Simulation summary

At the PBEsol level, Ga₂ScAlSe₆ [R3] shows an electron effective mass of 0.13 m_e.
At the PBE+D3(BJ) level, Sn₃SSe₅ [R3] shows an electron effective mass of 0.28 m_e.
At the revPBE+D3(BJ) level, MgCd₂ZnTe₄ [Cm] shows an electron effective mass of 0.10 m_e.
At the PBE+D3(BJ) level, Sn₂SiGeO₈ [C2] shows an electron effective mass of 0.46 m_e.
At the r²SCAN+D3(BJ) level, ordered In₀.₅Ga₀.₅Se [P6₃mc] shows an electron effective mass of 0.12 m_e.
At the LDA level, a nanosheet of InTe [R3m] (1-layer slab) shows an electron effective mass of 0.14 m_e.
At the PBE level, SnGeSi₂O₈ [P1] shows an electron effective mass of 0.67 m_e.
According to PBEsol, ordered Sn₀.₂₅Si₀.₇₅O₂ [C2] has an electron effective mass of 0.75 m_e.
At the vdW-DF-cx level, AlCl3 [C2/m] shows an electron effective mass of 1.09 m_e.
According to PBE, SiO₂ [P6₄22] has an electron effective mass of 0.52 m_e. As measured, SiO2 (amorphous) has an electron mass of 0.5 m_e (film, tunnelling effective mass, thermally grown thin oxide, Fowler-Nordheim tunnelling).
According to r2SCAN, CsKPO3F [Pnma] has an electron effective mass of 0.47 m_e.
According to r²SCAN+rVV10, a nanosheet of ordered WS₁.₅Se₀.₅ [Cm] (3 layers thick) (remark: doubtful) has an electron effective mass of 0.45 m_e.
According to PBEsol, Cs4IrCuC4 [P-3m1] (remark: doubtful) has an electron effective mass of 0.33 m_e.
At the PBEsol level, Ge₃SnSi₂N₈ [Pm] shows an electron effective mass of 0.31 m_e.
According to PBE, Pb6S5Se [C2/m] (remark: doubtful) has an electron effective mass of 0.13 m_e.
According to revPBE, MoW3O8 [P-6m2] has an electron effective mass of 0.65 m_e.
According to r²SCAN+D3(BJ), SnSSe [Cm] has an electron effective mass of 0.38 m_e.
At the PBEsol level, Sc₂GaAlSe₆ [R3] shows an electron effective mass of 0.60 m_e.
At the LDA+U level, BaSrZrTiO6 [Pmm2] shows an electron effective mass of 0.62 m_e.
According to r²SCAN+D3(BJ), ZnSnAsP [Cc] has an electron effective mass of 0.06 m_e.
According to PBEsol, a sheet of Sn2Ge2Se3S5 has an electron effective mass of 0.37 m_e.
At the r2SCAN level, In₂GaAl₃Sb₆ [C2] shows an electron effective mass of 0.05 m_e.
At the rev-vdW-DF2 level, a nanosheet of ordered InTe₀.₅Se₀.₅ [P6₃mc] (1-layer slab) shows an electron effective mass of 0.17 m_e.
According to r2SCAN, Zn₄SnSiO₈ [F4̄3m] has an electron effective mass of 0.27 m_e.
At the PBEsol level, InAl₄GaN₆ [P1] shows an electron effective mass of 0.25 m_e.
At the SCAN level, InGaAl₂O₆ [Cm] shows an electron effective mass of 0.30 m_e.
At the optB88-vdW level, NaLi₂C₃ [Imm2] shows an electron effective mass of 0.79 m_e.
At the PBEsol level, Al₂Ga₃BN₆ [P3m1] shows an electron effective mass of 0.27 m_e.
At the PBE level, YNbO₄ [P2/c] shows an electron effective mass of 1.91 m_e.
At the r2SCAN level, Sc₄InGa₃N₈ [P2/m] shows an electron effective mass of 0.17 m_e.
At the PBEsol level, In₂AlP₂As [Cm] shows an electron effective mass of 0.08 m_e.
At the PBE level, SnGeSi8C10 [P1] (remark: doubtful) shows an electron effective mass of 0.30 m_e.